Calculated properties

With RPA@r2SCAN, we obtain for BeMg₃C₂ in Pn-3m, No. 224 (remark: doubtful: the cell and its end members may not have kept one structure) an energy relative to the composition-weighted average of Mg₂C and Be₂C in their Fm-3m forms of 241.5 meV/atom.